Calculated properties

CsBr<sub>3</sub>F (P4/mmm) was studied in r²SCAN, where its smallest principal plasma frequency ħω_p equals 1.18 eV, its solar absorptance α<sub>s</sub> (flat surface) equals 71 %, its quasi-static Q<sub>LSPR</sub> (−ε<sub>1</sub>/ε<sub>2</sub>) at 1550 nm equals 2.37, its reflectivity at 1550 nm equals 37 % and its reflectance contrast between polarisations at 1550 nm equals 79 points.